Task: estimate the r2SCAN, initial state alone result for InWO4 [Pmn21] (element: O).
Answer: mean initial-state estimate of the O 1s binding energy 527.95 eV and range of the initial-state estimates of O 1s over the sites 0.32 eV

Task: estimate the r2SCAN, initial state alone result for TaW3O12(NO2) [R-3m] (element: O).
Answer: mean initial-state estimate of the O 1s binding energy 527.67 eV and range of the initial-state estimates of O 1s over the sites 7.33 eV